{"formula": "RbGaSe3", "sg": "R-3", "xc": "r²SCAN+rVV10", "calculated bandgap [eV]": 1.9}
{"formula": "ZrTa11Ge24", "sg": "C222", "xc": "r2SCAN meta-GGA", "calculated bandgap [eV]": 0.0}
{"formula": "Ba5Ge3", "sg": "P4/ncc", "xc": "DFT (PBEsol)", "calculated bandgap [eV]": 0.0}
{"formula": "Sr2AuO3", "sg": "C2/m", "xc": "HSE06 hybrid DFT", "calculated bandgap [eV]": 1.9}
{"formula": "SO3", "sg": "R-3c", "xc": "evGW0", "calculated bandgap [eV]": 4.2}
{"formula": "Zn8B12O25", "sg": "Cm", "xc": "HSE06 hybrid DFT", "calculated bandgap [eV]": 3.5}
{"formula": "Ga2S3", "sg": "I-4", "xc": "r²SCAN+rVV10", "calculated bandgap [eV]": 2.7, "observed": "Ga2S3 (α): band gap = 3.42 eV (77 K, transmission and reflectivity)"}
{"formula": "MnReAsO7", "sg": "P-3", "xc": "r²SCAN+U+rVV10", "calculated bandgap [eV]": 2.3}
{"formula": "TaMoO4", "sg": "Pbcn", "xc": "HSE06 hybrid DFT", "calculated bandgap [eV]": 2.3}
{"formula": "Mg4As2Te", "sg": "I-4m2", "xc": "HSE06 hybrid DFT", "calculated bandgap [eV]": 2.1}
{"formula": "Cd2O(CO3)", "sg": "Pnma", "xc": "HSE06 hybrid DFT", "calculated bandgap [eV]": 3.2}
{"formula": "Ce3N4", "sg": "I-43d", "xc": "HSE06 hybrid DFT", "calculated bandgap [eV]": 2.5}
{"formula": "Ba2HgSe2", "sg": "P4_2/mcm", "case": "start: r²SCAN", "xc": "GW (G0W0 from r²SCAN)", "calculated bandgap [eV]": 2.4}
{"formula": "ordered MgBe2Ga0.5Al1.5N4", "sg": "P-3m1", "xc": "HSE06 hybrid DFT", "calculated bandgap [eV]": 3.8}
{"formula": "Mg2HfTe4", "sg": "Cmmm", "xc": "HSE06 hybrid DFT", "calculated bandgap [eV]": 0.7}
{"formula": "V2WO8", "sg": "P-3m1", "xc": "DD-RSH-CAM with spin-orbit coupling", "calculated bandgap [eV]": 4.0}